{"formula": "Y3Ag4Zn2", "sg": "C2/m", "xc": "DFT-r2SCAN", "avg. Bader vol. (Y) [Å^3]": 16.6, "avg. Bader vol. (Ag) [Å^3]": 25.3, "avg. Bader vol. (Zn) [Å^3]": 19.8}